Task: estimate the r²SCAN result for Sr8Al3 [P-1].
Answer: average atomic basin volume of strontium from Bader analysis 27.4 Å³ and average atomic basin volume of aluminum from Bader analysis 71.7 Å³

Q: What does r2SCAN+rVV10 give for PbUHfS6 [P-31c]?
A: The average atomic basin volume of lead from Bader analysis is 24.4 Å³, the average atomic basin volume of uranium from Bader analysis is 17.3 Å³, the average atomic basin volume of hafnium from Bader analysis is 12.3 Å³ and the average atomic basin volume of sulfur from Bader analysis is 29.1 Å³.